Simulation summary

With r²SCAN on HSE06 geometries, we obtain for S on the O site neighboring Ca on the Hf site in monoclinic HfO2 (charge +1, spin 1/2, on the O site with 3 Hf at a mean 2.08 Å, about C1 symmetry, nucleus: O with 3 Hf at 2.04 to 2.13 Å, 2.62 Å from the atom with the most spin) (remark: this charge is never the stable one) a ¹⁷O quadrupolar coupling constant C_Q of 0.75 MHz and a site spin magnetisation (Voronoi-cell integration) of 0.039 electrons.